First-principles data

Compound & Space group & Case & Functional & Remark & Result \\
\hline
InSnSb & P3m1 & +1.5% uniaxial strain along [0001], other dimensions held & r²SCAN & - & D(E) averaged from about 0.2 eV below to about 0.2 eV above E$_F$ 0.369 states/eV per atom; avg. Fermi velocity v$_F$ 8.879 10⁵ m/s \\
TaPtSe3Te & Cm & -1.2% biaxial strain in the (100) plane & LDA & doubtful: the average over energy may be far from the value at the Fermi level itself, and can even change the other way & D(E) averaged from about 0.2 eV below to about 0.2 eV above E$_F$ 0.564 states/eV per atom \\
SnSi3 & Cmcm & -3% biaxial strain in the (001) plane, other dimensions held & SG4 & - & D(E) averaged from about 0.2 eV below to about 0.2 eV above E$_F$ 0.218 states/eV per atom; strain energy 26.46 meV per atom; avg. in-plane stress (+ = tension) -6.525 GPa \\
CuGeSbTe & R3m & keeping the CuGeAsTe lattice & PBEsol & - & D(E) averaged from about 0.2 eV below to about 0.2 eV above E$_F$ 0.176 states/eV per atom; avg. Fermi velocity v$_F$ 5.691 10⁵ m/s \\
A15 V$_3$Ga & - & (001) plane strained biaxially by -3% & r²SCAN & - & D(E) averaged from about 0.2 eV below to about 0.2 eV above E$_F$ 1.310 states/eV per atom; strain energy 14.07 meV per atom; avg. in-plane stress (+ = tension) -7.275 GPa \\
TiMoAuAl & Pmmm & - & vdW-DF3-opt1 & - & D(E) averaged from about 0.2 eV below to about 0.2 eV above E$_F$ 0.654 states/eV per atom; avg. Fermi velocity v$_F$ 3.072 10⁵ m/s \\
BAl$_2$PAs$_2$ & Immm & - & PBEsol & - & D(E) averaged from about 0.2 eV below to about 0.2 eV above E$_F$ 0.391 states/eV per atom; Voigt–Reuss–Hill shear modulus 33.02 GPa; Young's modulus E in the Hill approximation 88.78 GPa; isotropic Poisson ratio (VRH) 0.344; longitudinal sound speed in the polycrystalline material 5.646 km/s; isotropic aggregate V$_S$ 2.752 km/s \\
ZrTiV$_2$N$_4$ & Pmmm & - & optB88-vdW & - & D(E) averaged from about 0.2 eV below to about 0.2 eV above E$_F$ 0.671 states/eV per atom \\
WIrCu & P4/nmm & - & rSCAN & - & D(E) averaged from about 0.2 eV below to about 0.2 eV above E$_F$ 0.649 states/eV per atom \\
Ti$_3$Ru & P4/mmm & - & r²SCAN & - & D(E) averaged from about 0.2 eV below to about 0.2 eV above E$_F$ 1.187 states/eV per atom; avg. Fermi velocity v$_F$ 2.856 10⁵ m/s; orientationally averaged unscreened plasma frequency 4.453 eV; Drude plasma frequency for light polarized in the basal plane 4.788 eV; free-carrier plasma energy in the c direction 3.693 eV; directionally averaged resistivity–mean free path product 8.562 10⁻¹⁶ Ω m² \\
L21 MnCo$_2$Al & - & (111) plane strained biaxially by +1.2% & r2SCAN+rVV10 & - & D(E) averaged from about 0.2 eV below to about 0.2 eV above E$_F$ 0.600 states/eV per atom; avg. Fermi velocity v$_F$ 1.885 10⁵ m/s; spin polarisation of the electronic states near the Fermi level 23.94 %; largest local spin magnetic moment μ$_{spin}$ 2.935 Bohr magnetons; strain energy 4.877 meV per atom; avg. in-plane stress (+ = tension) 5.466 GPa \\
α-Ti & - & uniaxially strained by -1% along [0001] & HISS & - & D(E) averaged from about 0.2 eV below to about 0.2 eV above E$_F$ 0.503 states/eV per atom; avg. Fermi velocity v$_F$ 4.588 10⁵ m/s \\
VRh$_3$ & Pm-3m & uniaxially strained by -2.4% along [001] & SCAN & - & D(E) averaged from about 0.2 eV below to about 0.2 eV above E$_F$ 0.522 states/eV per atom; avg. Fermi velocity v$_F$ 5.241 10⁵ m/s; strain energy 8.059 meV per atom; uniaxial stress σ (positive in tension) -9.074 GPa \\
TaSe2 & R-3m & +3% biaxial strain in the (0001) plane, other dimensions held & r2SCAN+D3(BJ) & - & D(E) averaged from about 0.2 eV below to about 0.2 eV above E$_F$ 0.627 states/eV per atom; avg. Fermi velocity v$_F$ 4.483 10⁵ m/s; strain energy 19.73 meV per atom; avg. in-plane stress (+ = tension) 4.381 GPa \\
BaLa2Ru & R3m & - & LDA & - & D(E) averaged from about 0.2 eV below to about 0.2 eV above E$_F$ 0.703 states/eV per atom \\
ScZnGa2 & R-3m & - & HSE06 & - & D(E) averaged from about 0.2 eV below to about 0.2 eV above E$_F$ 0.274 states/eV per atom; avg. Fermi velocity v$_F$ 7.235 10⁵ m/s \\